Simulation summary

[LAK on r2SCAN geometries] amorphous InGaZnO4 of low density (5.24 g/cm³), H atom (neighbours In at 1.75 Å (which has 3 O); nearest O at 2.97 and 2.97 Å) at an O vacancy holding one H (charge 0; as H on metal; the missing O was bonded to 2 In and 2 Zn; nearest metals In at 2.1 Å, Zn at 2.4 Å, In at 2.4 Å, Zn at 2.6 Å and Ga at 4.1 Å) (remark: a learned potential made the glass; this form is never the stable one in HSE06): s-projected atomic spin population (PAW sphere) = 0.003 electrons